Simulation summary

Compound	Space group	Method	Result
Ba2Pt2Al	C2/c	DFT (r2SCAN)	mass density 8.77 g cm⁻³; cohesive energy E_c 4.66 eV/atom; Fermi-level density of states 0.247 per eV per atom
hexagonal Hf3PbB4	P-6m2, No. 187	DFT (r2SCAN)	mass density 12.51 g cm⁻³; formation energy with respect to competing phases 37 meV/atom; cohesive energy E_c 6.65 eV/atom; Fermi-level density of states 0.13 per eV per atom
rhombohedral MgCu3	R3m, No. 160	DFT (r2SCAN)	mass density 6.59 g cm⁻³; formation energy with respect to competing phases 34 meV/atom; cohesive energy E_c 3.41 eV/atom; Fermi-level density of states 0.31 per eV per atom
Ba7Ca8Ni(O2)16	P1	PBE0	mass density 4.41 g cm⁻³; formation energy with respect to competing phases 87 meV/atom